Simulation summary

RPBE//rev-vdW-DF2 gives cyclo-CCH2CH2CHCHCH2CH2CH_ads at the Ir(111) surface (remark: the same calculation in rev-vdW-DF2 missed its lab check) a reaction energy of formation from gaseous CH4 and gaseous H2 of 9.37 eV.
rev-vdW-DF2 predicts that atomic H adsorbed on Al-terminated θ-CuAl2(001) precovered with 4.1 CH3 per nm² (surface cell area 1.46 nm²) (remark: this method missed its lab check on clean surfaces; the surface itself rearranges) has a formation energy referenced to gas-phase H2 of -0.18 eV and a change in adsorption energy relative to the clean surface (positive = weaker binding) of -0.09 eV.
optB88-vdW//rev-vdW-DF2 gives CH3C(CH2)(CH3)N adsorbed on Si-terminated hexagonal MoSi2(10-11) (remark: the same calculation in rev-vdW-DF2 missed its lab check) a formation energy (gas-phase references: CH4, NH3, H2) of 2.26 eV.
r²SCAN+rVV10//rev-vdW-DF2 predicts that CHCHCHCHCHCH adsorbed on the Co (0001) facet (remark: the same calculation in rev-vdW-DF2 missed its lab check) has a reaction energy of formation from gaseous CH4 and gaseous H2 of 6.34 eV.
HSE06 (relaxed in HSE06) gives amorphous indium gallium zinc oxide (In:Ga:Zn = 1:3:2 in atomic ratio) with interstitial oxygen (mean over sites, EF = Ec, versus ½O2) (remark: a learned potential made the glass; not checked against measurements, and a related check on crystals missed) a formation energy at charge 0 of 1.01 eV, a formation energy at charge -1 of 0.12 eV and a formation energy at charge -2 of -1.61 eV.
RPBE//rev-vdW-DF2 predicts that Al(CH3)2 adsorbed on Ru(0001) (remark: the same calculation in rev-vdW-DF2 missed its lab check; some starts fell apart, so it may be short-lived) has a formation energy with Al(s), CH4(g) and H2(g) as reference states of 0.43 eV.
optB88-vdW//rev-vdW-DF2 gives CH3NH adsorbed on the Mo (110) facet (remark: the same calculation in rev-vdW-DF2 missed its lab check) a formation energy (gas-phase references: CH4, NH3, H2) of -0.39 eV.
RPBE//rev-vdW-DF2 predicts that Al(CH3CH(CH2)CH3)(acac) adsorbed on Al-terminated RuAl(100) (acac: acetylacetonate) (remark: the same calculation in rev-vdW-DF2 missed its lab check) has a formation energy ΔEf with respect to solid aluminum and gaseous CH4, H2O and H2 of 7.09 eV.
HSE06 hybrid DFT predicts that an O vacancy near the interface of amorphous HfO2 on amorphous Al2O3 (1.7 Å into the amorphous HfO2 from interface 2, at a site bonded to 1 Al + 2 Hf, Fermi level at the VBM of amorphous HfO2, against O2 molecules) (remark: one site in one model; includes a wider rearrangement of the stack; not converged with the cell's size; a lower structure may be missing; not checked against measurements) has a formation energy of the defect with charge q = +2 of -2.46 eV.
r2SCAN meta-GGA gives one added water molecule (whole or as two hydroxyls) in amorphous In-Ga oxide (In:Ga = 1:5) (at a site beside a void where it rests at charge 0 as two hydroxyls, with O bonded to Ga at 1.85 Å, Ga at 2.17 Å, and O bonded to Ga at 1.87 Å, Ga at 1.94 Å, Fermi level at the conduction band minimum, against water vapour) (remark: a learned potential made the glass; not checked against measurements, and a related check on crystals missed; without dispersion; one site in one model) a formation energy at charge 0 of -0.73 eV.
HSE06 hybrid DFT predicts that a defect of charge +2 consisting of holes self-trapped as a peroxide in an amorphous oxide of indium, gallium and zinc in the atomic ratio 4:1:1 (on atoms within a few Å of an O site at the top of the valence band, originally bonded to Ga at 1.83 Å, Zn at 1.94 Å, Zn at 2.10 Å, In at 2.17 Å, Fermi level at the conduction band minimum, against the perfect film) (remark: a learned potential made the glass; not checked against measurements, and a related check on crystals missed; one site in one model) has a formation energy at charge +2 of 2.63 eV.
r2SCAN meta-GGA predicts that a single N2 molecule in an interstitial position in low-density (4.75 g/cm³) amorphous InGaZnO4 (for EF at the CB minimum and a reservoir of N2 gas, at the edge of a void where it settles at charge 0 as undissociated N2, one N having zero metal coordination and its partner attached to Zn at 2.30 Å) (remark: a learned potential made the glass; not checked against measurements; without dispersion; one site in one model) has a formation energy at charge 0 of -0.28 eV.
rev-vdW-DF2 gives Al(CH3CH(CH2)CH3)3Br/Al3Ti(110) (Al-terminated) (remark: this method missed its lab check) a formation energy ΔEf with respect to solid aluminum and gaseous HBr, CH4 and H2 of 5.16 eV.
rev-vdW-DF2 gives Co/Si-terminated CoSi2(110) with adsorbed CH3CHNHCH3 (remark: this method missed its lab check) a formation energy (gas-phase references: CH4, NH3, H2) of 1.35 eV.
optB88-vdW//rev-vdW-DF2 predicts that SiI on Ni-terminated δ-Ni2Si(100), axes b < a < c (remark: the same calculation in rev-vdW-DF2 missed its lab check; a bond is so stretched that an adsorbate may be little more than its pieces) has a formation energy (gas-phase references: SiH4, HI, H2) of -1.97 eV.
DD-PBE0 gives amorphous indium gallium oxide (In:Ga = 3:1 in atomic ratio) with interstitial chlorine (at a site where it rests at charge -1 as a chloride ion, with Cl bonded to In at 2.58 Å, In at 2.63 Å, In at 2.69 Å, In at 2.95 Å, Fermi level at the conduction band minimum, against ½Cl2) (remark: a learned potential made the glass; not checked against measurements; one site in one model; includes a lasting rearrangement of the glass) a formation energy at charge -1 of -0.38 eV.
HSE06 hybrid DFT gives amorphous indium gallium zinc oxide (In:Ga:Zn = 1:1:2 in atomic ratio) with interstitial oxygen (at a site where it rests at charge 0 as a peroxide ion, with O bonded to Ga at 1.97 Å, Ga at 2.05 Å, and O bonded to Ga at 1.92 Å, Zn at 1.95 Å, Fermi level at the conduction band minimum, against ½O2) (remark: a learned potential made the glass; not checked against measurements, and a related check on crystals missed; one site in one model) a formation energy at charge 0 of 0.79 eV.
optB88-vdW//rev-vdW-DF2 gives MoI adsorbed on the Mo/N-terminated (001) surface of β-Mo2N (remark: the same calculation in rev-vdW-DF2 missed its lab check) a formation energy with Mo(s), HI(g) and H2(g) as reference states of -0.65 eV.
r²SCAN+rVV10//rev-vdW-DF2 gives Cu(CF3C(O)CC(CF3)O)(hfac) adsorbed on Cu(111) (hfac: hexafluoroacetylacetonate) (remark: the same calculation in rev-vdW-DF2 missed its lab check) a formation energy E_f with respect to solid copper and gaseous H2O, CH4, HF and H2 of 20.27 eV.
RPBE//rev-vdW-DF2 predicts that Al(CH3)F adsorbate on Al-terminated γ-TiAl (110) (remark: the same calculation in rev-vdW-DF2 missed its lab check) has a formation energy ΔEf with respect to solid aluminum and gaseous CH4, HF and H2 of -1.54 eV.
HISS gives interstitial F in amorphous In-Zn oxide (In:Zn = 1:2) (at a site where it rests at charge -1 as a fluoride ion, with F bonded to In at 2.23 Å, Zn at 2.32 Å, In at 2.53 Å, In at 2.56 Å, Fermi level at the conduction band minimum, against ½F2) (remark: a learned potential made the glass; not checked against measurements; one site in one model) a formation energy at charge -1 of -3.45 eV.
HSE06 hybrid DFT gives the molecular O2 interstitial defect in a-Ga2O3 (at the edge of a void, where it stays an S = 1 O2 molecule at net charge 0, neither O attached to a metal, electron chemical potential at the CBM, O2 gas reservoir) (remark: a learned potential made the glass; not checked against measurements, and a related check on crystals missed; without dispersion; one site in one model) a formation energy at charge 0 of 0.93 eV, a formation energy at charge -1 of -0.52 eV and a formation energy at charge -2 of -1.60 eV.
r2SCAN meta-GGA gives oxygen vacancy (V_O) in amorphous indium gallium zinc oxide with In:Ga:Zn = 5:1:3 (mean over sites, EF = Ec, versus ½O2) (remark: a learned potential made the glass; not checked against measurements) a formation energy at charge +2 of 2.39 eV.
r2SCAN meta-GGA predicts that a defect of charge +2 consisting of holes self-trapped as a peroxide in an amorphous oxide of indium, gallium and zinc in the atomic ratio 2:1:1 (on atoms within a few Å of an O site at the top of the valence band, originally bonded to Ga at 1.94 Å, Zn at 1.95 Å, In at 2.06 Å, Fermi level at the conduction band minimum, against the perfect film) (remark: a learned potential made the glass; not checked against measurements, and a related check on crystals missed; one site in one model) has a formation energy at charge +2 of 2.37 eV.